crystal; symmetry; theory; result
HgCuAgF₆; P4₂nm, No. 102; r2SCAN shifted to the HSE06 gap; "ordinary index no at 589 nm (E ⊥ c) 0.98; refractive index at 589 nm for light polarized along c 1.22"
C₁₀H₁₃NO₆; P1, No. 1; hybrid DFT (HSE06); calculated bandgap energy 5.41 eV
ZnBa; Pm-3m, No. 221; DFT (r2SCAN); compression modulus 23 GPa
Ga₃Li₂SbO₈; R-3m, No. 166; r2SCAN shifted to the HSE06 gap; "ordinary index no at 589 nm (E ⊥ c) 1.83; refractive index at 589 nm for light polarized along c 1.86"
Ba2SnSbSe5; Cmc21; r2SCAN+rVV10; "DOS-weighted average of E − EF over occupied Sb 5s states -9.19 eV; occupation n_5p per Sb atom 2.5; occupation n_4p per Se atom 4.9; DOS-weighted average of E − EF over occupied Se 4p states -3.18 eV"
PdAgS₄; P2/c, No. 13; DFT (r2SCAN); "real dielectric function ε1(633 nm) 4.4; absorptive part ε2 of the complex permittivity for 633 nm light 8.9"
Ta5SnB2; I4/mcm; DFT (r2SCAN); N(EF) including spin-orbit coupling 0.35 per eV per atom
Ga₂ZnBr₈; C2/m, No. 12; r2SCAN+rVV10; "average QTAIM charge of Zn 1.09 e; average QTAIM charge of Ga 1.40 e; average QTAIM charge of Br -0.49 e"